Computed values

Task: estimate the r2SCAN result for A15 Nb3Bi.
Answer: density of states within about 0.4 eV of the Fermi energy 0.580 states/eV per atom

Q: What does SevenNet-l3i5 (machine-learned potential) give for orthorhombic Ag2Cu (space group #69)?
A: The atomic volume is 16.0 Å³/atom.

Q: What does r2SCAN give for monoclinic K2BF6 (010) (space group #8) (10.4 Å film)?
A: The surface energy σ is 0.16 J m⁻².

Task: estimate the optB88-vdW result for the (10-10) surface of Mg2RuGa (space group P63/mmc) (11.2 Å film).
Answer: computed band gap 0.00 eV